Calculated properties

1. amorphous In-Ga-Zn oxide (In:Ga:Zn = 5:1:3), O atom (of a hydroxyl; neighbours Zn at 1.98 Å (which has 4 O), In at 2.23 Å (6 O); H at 0.980 Å; 0.98 Å from the defect) at interstitial H (charge -1; as a hydroxyl; nearest metals Zn at 2.4 Å, Zn at 2.5 Å, In at 2.7 Å, In at 3.0 Å and Zn at 3.1 Å): r2SCAN meta-GGA (remark: not checked against measurements; a learned potential made the glass; it may ionize in a larger cell; metals trap two of the electrons, and in HSE06 such forms are almost never as stable as charge +1; without the cell's charged background, about 0.2 eV higher per unit of positive charge; with the core hole its sign may differ) initial-state contribution to the O 1s binding energy shift from the average over O atoms in the defect-free film 0.24 eV, O 1s binding energy shift without final-state effects, relative to the same atom in the absence of the defect 0.54 eV
2. aqueous oxidation of the Si-Sb bond of SiH2(OH)-SbH2 (a cluster model of antimony-doped silicon) by H2O2 with F⁻, 3 additional explicit waters, 1 M preassociated etchant, alternative (not the lowest) path, multistep oxidation: LC-ωPBE-D3(BJ)/SMD//B3LYP-D4 (remark: this method missed its lab check; a structure keeps a stray imaginary mode) largest free energy barrier at 25 °C measured from the reactants or any preceding minimum 100.5 kJ/mol
3. ZrHfO4 in Pc, no. 7, Mn substitutional on Hf (Mn_{Hf}), polar orthorhombic phase, Hf and Zr in alternate (001) planes, charge 0, spin 3/2, about C1 symmetry, nucleus: Zr with 7 O at 2.03 to 2.31 Å, 3.38 Å from the atom with the most spin: r2SCAN on HSE06 geometries atomic spin population (Voronoi partitioning) 0.003 electrons
4. vacant oxygen site near the boundary between amorphous Al2O3 and the (-201) face of β-phase Ga2O3, 3.1 angstroms inside the Al2O3 (amorphous) from interface 1: TASK (remark: one site in one model; a lower structure may be missing; the same calculation in HSE06 missed its lab check) (+2/0) charge transition level above the VBM of β-Ga2O3 4.21 eV
5. β-Si3N4(10-10) with 4.5 NH2 and 4.5 NH per nm², in which F has replaced 1.5 NH2 per nm², reaction NH2(surface) + 1/2 F2(g) → F(surface) + 1/2 N2(g) + H2(g), surface area of 1.32 nm² per cell: RPBE//r2SCAN+rVV10 (remark: not checked against measurements) avg. reaction energy, zero to current coverage -3.09 eV
6. As3≡Ga• dangling bond near the HfO2/GaAs(110) interface, 1.0 Å into the GaAs from interface 2, the lower (110) face of GaAs against HfO2, total charge 0, reaction: Ga• + H2O → Ga-OH + H: HSE06 + transition-state theory with a kT/h prefactor (remark: one path at one site in one model; the dangling bond's spin starts on another atom; the released atom ends up bonded, not free; the reactants have a lower arrangement; not checked against measurements) log10 of the ZPE-corrected forward rate constant in s⁻¹ at 125 °C 8.9, log10 of the ZPE-corrected forward rate constant in s⁻¹ at 400 °C 10.8
7. hexagonal La2O3, Hf-Hf pair (Hf_{La}–Hf_{La}), charge 0, on the O site with 4 La at 2.37 to 2.45 Å, atom: O with 2 Hf at 2.10 to 2.13 Å and 2 La at 2.48 to 2.49 Å, 2.1 Å from the defect: r2SCAN meta-GGA QTAIM atomic charge of O in the ground state -1.38 e, change in O Bader charge relative to the perfect crystal -0.02 e
8. reaction Ir(MeCp)(chd)* → Ir(cyclo[C(CH2)CHCHCHCH])(chd)* + H* on Ir(111) precovered with 5.6 CO per nm², 1.61 nm² cell, chd: 1,3-cyclohexadiene: harmonic transition-state theory on rev-vdW-DF2 (remark: this method missed its lab check on clean surfaces' barriers; includes a transfer of charge that depends on the cell, and is probably overstated; may be too fast, as any rise to the separated fragments isn't counted) lg(k_fwd/s⁻¹) at 200 °C 6.9, lg(k_fwd/s⁻¹) at 300 °C 7.8, lg(k_fwd/s⁻¹) at 400 °C 8.5
9. bare CoSi2(111), ending in a Si-Co-Si trilayer, ordered monolayer of the amine C12H27N (R-NH2 → RNH2*, R = dodecyl), 4.1 molecules per nm², 2 per cell: BEEF-vdW on rev-vdW-DF2 geometries (remark: not checked against measurements) work function of the surface without the monolayer 5.37 eV
10. H3PO4-induced splitting of the Si–N bond in a water-solvated silicon nitride cluster (SiF3-NHSi(OH)3), with 3 extra explicit water molecules and 1 M etchant, via an associative route: ωB97M-V/SMD//B3LYP-D4 (remark: this method missed its lab check) ΔG of the reactant complex vs. separated reactants (25 °C) 21.3 kJ/mol, Gibbs free energy of the first intermediate (adduct) relative to the separated reactants at 25 °C 2.0 kJ/mol, TS2 free energy referenced to the free reactants (H-transfer step, T = 25 °C) 32.6 kJ/mol, ΔG(IM2) relative to isolated reactants (adduct, T = 25 °C) -13.9 kJ/mol, relative Gibbs energy of the third transition state (Si-O bond formation, 25 °C, separated reactants = 0) 6.3 kJ/mol, Gibbs free energy of the third intermediate (adduct) relative to the separated reactants at 25 °C -29.8 kJ/mol
11. gaseous SnF4(PMe3), name: tetrafluoro(trimethylphosphine)tin: G0W0@ωB97X-D3(BJ)//ωB97X-D3(BJ) (remark: not checked against measurements) binding energy of the occupied level numbered 8 from the HOMO, degenerate sets counted once 15.3 eV, binding energy of the occupied level numbered 9 from the HOMO, degenerate sets counted once 15.7 eV, binding energy of the occupied level numbered 10 from the HOMO, degenerate sets counted once 16.3 eV, binding energy of the occupied level numbered 11 from the HOMO, degenerate sets counted once 16.7 eV, binding energy of the occupied level numbered 12 from the HOMO, degenerate sets counted once 17.7 eV, binding energy of the occupied level numbered 13 from the HOMO, degenerate sets counted once 19.6 eV
12. interstitial O near SiO2 on the (0001) and (000-1) faces of 4H-SiC, 0.4 Å into the amorphous SiO2 from interface 2, the C face, (000-1), of 4H-SiC against SiO2, bonded to 1 C + 1 Si at charge +1, bonded to 3 Si at charge -2: TASK (remark: one site in one model; the same calculation in HSE06 missed its lab check) defect effective U parameter centered on charge state 0 4.76 eV, defect effective U parameter centered on charge state -1 -0.35 eV